Calculated properties

We ran GGA-PBEsol on GaAlBaB2O7 (space group #146) and found that its mean electronic relative permittivity is 2.629, its long-wavelength refractive index (mean over directions) is 1.621 and its birefringence (extraordinary less ordinary index) is -0.072.